First-principles data

Within DFT (PBEsol), beta-Ge3N4 ((0001) biaxial strain, ε = +0.75%) is found to have a lattice strain Δd/d_0 of the (0001) planes of -0.333 %. Within DFT (PBE), AlBNP (P3m1) ((0001) biaxial strain, ε = +1%) (remark: without LO-TO splitting) is found to have a highest Γ-point phonon frequency of 821 1/cm. Within GLLB-SC, WMoSeTe3 (P3m1) ((0001) biaxial strain, ε = -1.5%) is found to have a theoretical minimum direct band gap of 1.110 eV. FeSe2 (P63/mmc) was studied in PBE+D3(BJ), where its near-Fermi-level density of states (DOS, window half-width ≈ 0.2 eV) equals 0.547 states/eV per atom, its spin polarization ratio near the Fermi energy equals 9.95 %, its VRH shear modulus G equals 23.95 GPa, its aggregate Young's modulus Y (VRH) equals 61.81 GPa, its max. atomic spin moment m_s equals 1.873 μ_B and its energy relative to the Pnnm phase equals 207.7 meV atom⁻¹.